DFT results

## monoclinic VAu4 [C2/m, no. 12], ε_biax = +1% in the (100) plane
HSE06 results
volume: 17 Å³/atom